| formula | space group | theory | remark | ΔE_mix vs. Immm Lu2S2Te and Immm Y2S2Te [meV atom⁻¹] |
|---|---|---|---|---|
| Y3LuS4Te2 | C2 | DFT-HSE06 | doubtful: it includes the strain energy of another functional's geometry | 0.680 |